DFT results

At the DFT (PBEsol) level, the (001) surface of Ag4Ga5Zn2 (C2/m, #12) (18.9 Å thin film) shows a DOS within ~0.2 eV of EF of 0.329 states/eV per atom. According to HSE06 hybrid DFT, the (110) surface of Cl2HgO2Pb2 (C2/m, #12) (7.3 Å thin film) has a surface energy per unit area of 0.2 J/m2. According to DFT-LDA, a neutral indium-site vacancy (V_In) (site 2 of 2) in AlIn2Sb3 (Pmmn, #59) (24-atom supercell, elemental reference states) has a ΔEf of 0.8 eV. According to DFT (PBEsol), the (11-20) surface of As3Cd2KMg2 (R-3m, #166) (6.6 Å thin film) has a calculated minimum direct band gap of 0.613 eV.